| compound | space group | system | functional | remark | result |
|---|---|---|---|---|---|
| Mo(C₆H₆)(CO)₃* → Mo(C₆H₆)(CO)₂* + CO* on NH-precovered Mo(110) (9.1 NH/nm²) | - | lateral cell area: 1.75 nm² | harmonic transition-state theory on optB88-vdW//rev-vdW-DF2 | the same calculation in rev-vdW-DF2 missed its lab check on clean surfaces' barriers; the layer rearranges into a lower form than its reference; the barrier may be too high, as the path starts above the reactants' lowest state; counts from the reactant's rearranged layer; the top may be too high, as its layer is in a higher form than the reactant's; may be too fast, as any rise to the separated fragments isn't counted | base-10 logarithm of the forward reaction rate constant in s⁻¹ at 200 °C -0.3; base-10 logarithm of the forward reaction rate constant in s⁻¹ at 300 °C 2.0; base-10 logarithm of the forward reaction rate constant in s⁻¹ at 400 °C 3.6 |
| monoclinic (P21/c) ZrO2 with Ca on 6.25% of the cation sites and Ta on 12.5% of the cation sites | - | stress-free, one quasi-random Zr26Ta4Ca2O64 cell | HSE06 on r2SCAN+rVV10 geometries | not checked against measurements | total energy difference with respect to the polar Pca2_1 polymorph -71.9 meV per formula unit |
| Pd_1 on clean GaAs(110) | - | - | r2SCAN+rVV10 | - | shortest distance to an Ga atom at the transition state of the lowest-barrier hop 2.43 Å; transition-state height above the clean surface's topmost atom, for the lowest-barrier hop -0.24 Å; Bader charge at the transition state of the lowest-barrier hop -0.23 e; adatom local spin magnetic moment, magnitude, by Hirshfeld analysis at the saddle of the minimum-barrier hop 0.00 μ_B |
| hexafluoroacetylacetone (enol) adsorbed on a free monolayer of WS2 | - | coverage 0.72 × 10¹⁴ cm⁻², molecular state | r2SCAN+rVV10 | not checked against measurements | adsorption energy (negative if bound) -0.58 eV |
| atomic chlorine adsorbed on the Si-terminated (110) surface of Mo₃Si with 5.9 preadsorbed iodine atoms per nm² | - | lateral cell area: 1.35 nm² | rev-vdW-DF2 | this method missed its lab check on clean surfaces | adsorption energy E_ads (negative = bound) -2.48 eV; E_ads − E_ads(clean surface), positive if weaker 0.86 eV |
| Pd substituting for one Ni atom at a depth of 0.7 Å in Si-terminated NiSi₂(111) | - | - | BEEF-vdW on rescaled rev-vdW-DF2 geometries | the same calculation in rev-vdW-DF2 missed its lab check on pure metals | Pd-for-Ni substitutional energy E_subst (reference states: pure solid Pd, pure ferromagnetic solid Ni) 0.55 eV; segregation energy relative to the equivalent site 3.8 Å below the surface (negative if this site is favored) -0.24 eV |
| tetragonal HfO₂:La,Mo (P42/nmc, 12.5% La and 6.25% Mo relative to all cations) | - | cell and ions relaxed to zero stress, single Hf₂₆La₄Mo₂O₆₄ SQS cell | DFT-LDA | not checked against measurements; the tetragonal cell is distorted, and is tetragonal only on average | average high-frequency dielectric constant ε_∞ 5.31 |
| monoclinic HfO2 | P21/c | Sr on Hf's site next to a vacancy of O, on the O site with 3 Hf neighbours at a mean 2.08 Å, net spin 0 μB at charge +2 and 1 μB at charge +1, in a metastable form at charge +2 | DD-r2SCAN | may be a broken-symmetry spin state; one charge is never the lowest (negative U); the host itself traps this carrier about as well | (1+/2+) CTL above the VBM 0.78 eV; (1+/2+) CTL below the CBM 5.80 eV |
| amorphous In-Zn oxide (In:Zn = 1:3) | - | O atom (bonded to 4 Zn at 1.93 to 2.03 Å), defect-free, quenched sample 6 | HSE06 on r2SCAN geometries | such values missed their lab check; a learned potential made the glass | ¹⁷O quadrupolar coupling constant C_Q -2.01 MHz |
| amorphous SiO2 with 4.1 OH per nm² | - | band of the bend of OH bonded to Si (mixed with the Si-O stretch of OH bonded to Si; motion of the slab's own bonds; the 2nd highest in wavenumber of 3 such; one mode per cell) at the reacting site before the step O-H* + (O)2Hf(C5H5)(NMe2)* → (O)3Hf(C5H5)* + HNMe2 (earlier: HfCp(NMe2)3 binds at O-H and loses NMe2 as HNMe2, then the grafted group loses NMe2 as HNMe2 to another O-H), 1.5 nm² cell | rev-vdW-DF2 | not checked against measurements; one small patch, and a learned potential made the glass | out-of-plane IR intensity per cell 2.6 km/mol |
| indiffusion of atomic hydrogen at the silicon/titanium-terminated Ti₅Si₃(0001) surface | - | depth window 0–2.15 Å → 2.15–4.3 Å for the most weakly bound of 10.4 H nm⁻² (5/cell), between the most stable sites of each window, other adatoms on the surface, no tunneling | r2SCAN+rVV10 + harmonic transition-state theory on rescaled rev-vdW-DF2 geometries and vibrations | not checked against measurements; the slab may have a lower magnetic state | log₁₀[k(200 °C)/s⁻¹] 8.4; log₁₀[k(300 °C)/s⁻¹] 9.2; log₁₀[k(400 °C)/s⁻¹] 9.8 |
| adsorbed Ti monomer at a type-B step (triangular microfacet) on Pd(111) | - | - | RPBE | the same calculation in r2SCAN+rVV10 missed its lab check on metal adatoms; the adatom is metastable, as it's lower once it enters or rearranges the surface; the slab's magnetism may be an artefact | step-foot adsorption energy, E_ads = E(slab+atom) − E(slab) − E(atom) -6.483 eV |
| hexagonal CdSe | #186 | substitutional Zn solute on the Cd site at the (0001) deformation fault (I2), charge state 0 | r2SCAN (VASP) | not checked against measurements | E_seg at the site nearest the fault plane, negative for binding -0.006 eV; E_seg at the most stable site near the fault, negative for binding -0.007 eV; change in the fault energy per 1% of sites (of the Cd sites, estimated for a dilute random solution) -0.2 mJ/m² |
| decomposition of CH₃CH₂OH* into CH₃CHOH* and H* over Ir(111) with MeCp preadsorbed at 1.9 × 10¹⁴ cm⁻² | - | lateral cell area: 1.61 nm² | harmonic transition-state theory on RPBE//rev-vdW-DF2 | - | log10 of the backward rate constant in site⁻¹ s⁻¹ at 300 °C and unit coverages 8.2 |
| elementary step Al(CH₃)₃* ⟶ Al(CH₃)₂* + CH₃* on RuAl(100) (Al termination) precovered with 1.9 PF₃/nm² | - | lateral cell area: 1.07 nm² | harmonic transition-state theory on optB88-vdW//rev-vdW-DF2 | the same calculation in rev-vdW-DF2 missed its lab check on clean surfaces' barriers; an adsorbed state may be short-lived | base-10 logarithm of the forward reaction rate constant in s⁻¹ at 200 °C 6.0; base-10 logarithm of the forward reaction rate constant in s⁻¹ at 300 °C 7.3; base-10 logarithm of the forward reaction rate constant in s⁻¹ at 400 °C 8.2 |
| hydroxylated α-Al2O3(1-102), with 4.1 terminal OH and 4.1 bridging OH per nm² | - | surface Al atom (bonded to 5 O, and to Cl of the adsorbate; 1.6 Å below the adsorbate-free surface's top heavy atom) beside reacted SiCl4 (split into Cl3Si (on O) and Cl (on Al)), coverage 0.82 per nm² | HSE06 ΔSCF on r2SCAN+rVV10 geometries | its lab check passed, but had no case like this; its calibration, in a metal, may not carry over; other products may be lower | Al 2p3/2 binding energy (referenced to the vacuum level of the adsorbate-free surface, calibrated to one measured line) 79.21 eV |
| bare Ru(0001) | - | surface Ru atom (bonded to H and 9 Ru, and to C and Si of the adsorbate; 0.1 Å above the adsorbate-free surface's top heavy atom; one of 2 alike) beside the adsorbed product of the step SiMe3(NMe2) → SiMe3* + NMe2*, coverage 0.99 per nm² | r2SCAN on r2SCAN+rVV10 geometries | the product may have lower forms | Ru Bader charge (ground state) 0.01 e; q_Bader(Ru) with the core hole (hole charge included) -0.25 e |
| SiH₃SiH₂ on CoSi₂(111), Si-terminated, precovered with iPr-dad (0.7 nm⁻²) | - | 1.49 nm² cell, iPr-dad: 1,4-diisopropyl-1,4-diazabutadiene | rev-vdW-DF2 | - | sum of net atomic Bader charges over the adsorbate -0.06 e; Δφ on adsorption 0.18 eV; top harmonic vibrational frequency of the adsorbed species 2130 1/cm |
| hexagonal Pd₂Si | #189 | Ca dopant on a Si site, most favorable crystallographically distinct site | optB86b-vdW on r2SCAN geometries | not checked against measurements | defect formation energy of dissolved Ca, chemical potentials fixed by bulk Ca and bulk Si 0.83 eV |
| the gas-phase protolysis Ni(dmap)2 + N2H4 → Ni(NH2NH)(dmap) + Hdmap | - | Hdmap: 1-dimethylamino-2-propanol, dmap: 1-dimethylamino-2-propoxide | PBE0-D3(BJ)//ωB97X-D3(BJ) (ωB97X-V for some structures) | the same calculation in ωB97M-V missed its lab check on transition metals' reaction enthalpies | enthalpy of reaction at 298 K 75.7 kJ/mol |
| aqueous-phase reaction of OH⁻ with GeH₂(GeH₃)-GeH₃ (Ge cluster model) that breaks the Ge-Ge bond | - | reactants plus 6 explicit H2O, etchant conc. 1 M, direct non-adduct route | ωB97M-V/SMD//B3LYP-D4 | this method missed its lab check | Gibbs free energy of association of the separated reactants into the reactant complex at 25 °C 25.9 kJ/mol; free energy at 25 °C of the bond-cleaved intermediate with a new group on the centre, relative to the isolated reactants 77.8 kJ/mol; free energy of the hydrogen-transfer transition state TS2 with respect to the isolated reactants at 25 °C 108.7 kJ/mol; relative free energy of the product complex (PC) at 25 °C, with the sum of the isolated reactants set to zero 35.6 kJ/mol |
| first transition state in the aqueous cleavage of the Si-O bond of Si(OSiH3)3-OSiH3 (a cluster model of SiO2) by F⁻ with NH4⁺ | - | 3 further explicit waters, etchant at 1 mol/L, its parts already together, associative path; at this point: Si-F forms | B3LYP-D4/C-PCM | - | internuclear distance of the scissile Si–O bond to the leaving group 1.688 Å; magnitude of the unstable-mode frequency 122 1/cm; forming Si–F bond distance 2.213 Å; entering group–reaction centre–leaving group angle 179 degrees |
| gaseous AlCl2(NHtBu) | - | name: (tert-butylamido)dichloroaluminium | binary-encounter-Bethe (BEB) theory on G0W0 levels//ωB97X-D3(BJ) | not checked against measurements | ionization rate constant K_iz for Maxwellian electrons at T_e = 2 eV 4.1e-16 m³/s; ionization rate constant K_iz for Maxwellian electrons at T_e = 3 eV 3.9e-15 m³/s; ionization rate constant K_iz for Maxwellian electrons at T_e = 5 eV 2.9e-14 m³/s; ionization rate constant K_iz for Maxwellian electrons at T_e = 10 eV 1.6e-13 m³/s |
| O diffusion along the coincidence interface of Mo(110) with two sheets of graphene | - | supercell with 16:22 surface unit cells, rotation angle 6.2°, in-plane strains in graphene of -0.1% and -2.6% | r2SCAN+rVV10 | the same calculation in r2SCAN missed its lab check; an idealized interface | activation energy Q for diffusion parallel to [-111], incl. any defect formation 1.79 eV; activation energy Q for diffusion parallel to [1-12], incl. any defect formation 1.79 eV |